Calculated properties

crystal; symmetry; functional; result
La2Pd4ZnSi3; P-4m2; r2SCAN meta-GGA; bulk resistivity times mean free path along the axis where the product is largest 28.4 ×10⁻¹⁶ Ω m²
C13H11ClN2O2; P-1; r²SCAN+rVV10; E_form -0.20 eV/atom
orthorhombic Rb2LiAlSb2; Ibam, #72; r²SCAN+rVV10 shifted to the HSE06 gap; "calculated absorption edge offset above E_g 0.32 eV; direct absorption onset at α = 10 μm⁻¹ 2.62 eV; α_dir(589 nm) 0.97 per μm; ideal PCE at 0.5 μm absorber thickness (direct transitions only) 17.6 %"
tetragonal RhCu5Au2; I4/mmm, #139; r2SCAN meta-GGA; "absorptive part of the interband relative permittivity at 0.5 eV 91; absorptive part of the interband relative permittivity at 0.75 eV 52; absorptive part of the interband relative permittivity at 1 eV 71; absorptive part of the interband relative permittivity at 1.25 eV 53; absorptive part of the interband relative permittivity at 1.5 eV 33; absorptive part of the interband relative permittivity at 2 eV 19"
trigonal CsCuTc2O8; P-3, #147; r²SCAN shifted to the HSE06 gap; "calculated absorption edge offset above E_g 0.11 eV; direct absorption onset at α = 10 μm⁻¹ 2.00 eV; α_dir(589 nm) 6.4 per μm; ideal PCE at 0.5 μm absorber thickness (direct transitions only) 20.7 %"
cubic ScPt2Al; Fm-3m, #225; r2SCAN meta-GGA; "average Sc Bader charge 1.68 e; average Pt Bader charge -1.76 e; average Al Bader charge 1.85 e"
C11H23FeN2SSi2; P-1; r²SCAN+rVV10; bulk modulus 10 GPa
monoclinic NaNiAl3Cl12; P2_1/c, #14; r²SCAN+U+rVV10; "average Na Bader charge 0.90 e; average Ni Bader charge 1.17 e; average Al Bader charge 2.46 e; average Cl Bader charge -0.79 e"
monoclinic EuLuF5; C2/c, #15; r2SCAN meta-GGA; valence-band separation E_v1 − E_v2 within the VBM spin channel 0.00 eV
cubic Ti3PSe3; I4_132, #214; r2SCAN meta-GGA; "reflectivity (450 nm) 33 %; reflectivity (550 nm) 37 %; reflectivity (633 nm) 45 %; reflectivity (650 nm) 47 %"
triclinic CrSn2F6; P-1, #2; r²SCAN+U+rVV10; "hole mass 2° off [110] 2.6 m_0; hole effective mass at 12° from the normal to the ab plane 22 m_0; hole mass 16° off [1−10] 30 m_0"
NiRhBi2; P-3m1; r2SCAN meta-GGA; atomic volume 20.2 Å³/atom
tetragonal SrNiS2; P4/nmm, #129; r2SCAN meta-GGA; "plasma frequency 0.86 eV; Fermi-surface rms average of v_F 2.84 ×10⁵ m/s; product of electrical resistivity ρ and carrier mean free path λ 201 ×10⁻¹⁶ Ω m²; minimum plasma frequency 0.19 eV; max. plasma freq. 1.05 eV; electrical resistivity times electron mean free path (ρ·λ) for transport along the best axis 137 ×10⁻¹⁶ Ω m²"
Mg7Rh2Sn2; Immm; r2SCAN meta-GGA; "absorptive part of the interband relative permittivity at 0.5 eV 63; absorptive part of the interband relative permittivity at 0.75 eV 40; absorptive part of the interband relative permittivity at 1 eV 25; absorptive part of the interband relative permittivity at 1.25 eV 22; absorptive part of the interband relative permittivity at 1.5 eV 20; absorptive part of the interband relative permittivity at 2 eV 19"
orthorhombic gallium bismuthide; Cmcm, #63; r²SCAN+rVV10; "d_NN(Ga–Ga) 2.74 Å; minimum Ga–Bi interatomic distance 3.03 Å"
triclinic LiCr(PO4)(OH); P-1, #2; r²SCAN+U shifted to the HSE06 gap; "direct absorption onset at α = 1 μm⁻¹ 5.07 eV; calculated absorption edge offset above E_g 0.28 eV; direct absorption onset at α = 10 μm⁻¹ 5.46 eV; α_dir(589 nm) 0.00 per μm; ideal PCE at 0.5 μm absorber thickness (direct transitions only) 0.0 %"
tetragonal NbV3W4; P4/mmm, #123; r2SCAN meta-GGA; "per-atom electron population of the occupied Nb(4d) states 4.4; occupied Nb 4d band center relative to the Fermi level -2.34 eV; per-atom electron population of the occupied V(3d) states 3.9; occupied V 3d band center relative to the Fermi level -1.55 eV; per-atom electron population of the occupied W(5d) states 5.0; occupied W 5d band center relative to the Fermi level -2.12 eV"
triclinic MnNb3(PO4)6; P1, #1; r²SCAN+U; "average Mn Bader charge 2.04 e; average Nb Bader charge 3.03 e; average P Bader charge 3.91 e; average O Bader charge -1.44 e"
monoclinic Eu3Al2As4; C2/c, #15; r²SCAN+rVV10; atomic volume 25.3 Å³/atom
BaMgAg2Zn; Imm2; r2SCAN meta-GGA; "absorptive part of the interband relative permittivity at 3 eV 5.9; absorptive part of the interband relative permittivity at 5 eV 4.0"
Mg2Al2Te5; P-3m1; r²SCAN+rVV10; "EFG tensor eigenvalue V_zz for Mg 0.025 ×10²¹ V/m²; electric field gradient asymmetry η at the magnesium nucleus 0.00; magnitude of the Mg quadrupole coupling constant 0.121 MHz; frequency of the uppermost Mg NQR line 0.036 MHz; EFG tensor eigenvalue V_zz for Al -2.00 ×10²¹ V/m²; electric field gradient asymmetry η at the aluminum nucleus 0.00"
rhombohedral La3Pd2Au; R-3c, #167; r2SCAN meta-GGA; "average La Bader charge 1.44 e; average Pd Bader charge -1.48 e; average Au Bader charge -1.35 e"
hexagonal diamond silicon; -; r²SCAN shifted to the HSE06 gap; "calculated absorption edge offset above E_g 1.64 eV; direct absorption onset at α = 10 μm⁻¹ 3.01 eV; α_dir(589 nm) 0.0098 per μm; ideal PCE at 0.5 μm absorber thickness (direct transitions only) 3.3 %"
tetragonal CeNpS4; P4/mmm, #123; r2SCAN meta-GGA; "mean Bader atomic volume of cerium 18.2 Å^3; mean Bader atomic volume of neptunium 18.7 Å^3; mean Bader atomic volume of sulfur 25.5 Å^3"